First-principles data

When unstrained ZnSe (cubic, F-43m) is measured, the electron mass is 0.16 m_e.
Task: estimate the r²SCAN result for zinc-blende ZnSe [F-43m] (+3.6% biaxial strain in the (001) plane, other dimensions held).
Answer: electron effective mass 0.11 m_e